According to r2SCAN, YScTe2Se2 (P2_1/c) has a modulus of rigidity (G) of 22 GPa and a Young's modulus of elasticity of 55 GPa.